Simulation summary

An O atom (neighbours Ga at 1.89 Å (which has 4 O), In at 2.06 Å (4 O), In at 2.22 Å (6 O)) in amorphous InGaZnO4 of low density (5.24 g/cm³) (defect-free, quenched sample 1, 1 eV broadening, energy scale calibrated to ZnO's measured peak) was studied in r²SCAN with a full core hole (remark: not checked against measurements; a learned potential made the glass), where its O K-edge absorption cross section at the 1st of 3 peaks equals 1.07 Mb, its O K-edge absorption cross section at the 2nd of 3 peaks equals 0.68 Mb and its O K-edge absorption cross section at the 3rd of 3 peaks equals 0.68 Mb.